DFT results

Sn3WO6 (C2/c) | DD-RSH-CAM with spin-orbit coupling | theoretical band gap 3.27 eV
Sn$_3$Na$_2$O$_7$ (No. 62) | DFT-HSE06 | theoretical band gap 3.70 eV
NbRbO$_3$ (No. 99) | G0W0 with spin-orbit coupling | theoretical band gap 3.43 eV
HT-clinoenstatite MgSiO$_3$ | DFT-r2SCAN | theoretical band gap 5.49 eV; vs measured: MgSiO3 (enstatite, Pbca): band gap = 8.8 eV (300 K, normal-incidence specular reflectance)
GaZn$_2$AgSe$_2$S$_2$ (No. 8) | DFT-HSE06 | theoretical band gap 1.46 eV
GdK$_3$I$_6$ (No. 5) | DFT-HSE06 | theoretical band gap 4.25 eV
Rb2PdCl3F (Amm2) | optB86b-vdW | theoretical band gap 1.48 eV
GaSeCl (No. 58) | HSE06+D3 | theoretical band gap 3.76 eV
ordered Hf$_{0.25}$Zr$_{0.75}$O$_2$ (No. 121) | DFT-HSE06 | theoretical band gap 5.83 eV
TiScAs (No. 129) | DFT-PBEsol | theoretical band gap 0.00 eV
BiRhBa (No. 12) | DFT-PBEsol | theoretical band gap 0.00 eV
Y4PtGa3 (Imm2) | DFT-r2SCAN | theoretical band gap 0.00 eV
Ni$_2$Co$_{15}$Ce$_2$ (No. 166) | DFT-r2SCAN | theoretical band gap 0.00 eV
CaB2C6 (Cmmm) | r2SCAN+rVV10 | theoretical band gap 0.00 eV
GdKS$_4$ (No. 125) | DFT-HSE06 | theoretical band gap 2.06 eV
Au$_2$Sr$_3$ (No. 148) | DFT-r2SCAN | theoretical band gap 0.00 eV